{"compound": "PtAl", "space_group": "P213", "system": "free-standing 1.22 nm thick (100) film, 10 atomic layers, both faces Al/Pt-terminated and cut 0.92 Å above the next Al/Pt layer, with 4.2 O atoms/nm² adsorbed in an ordered layer on the top face", "method": "PBEsol on rescaled r2SCAN geometries", "density of states at the Fermi energy per conductor atom [states/(eV atom)]": 0.229}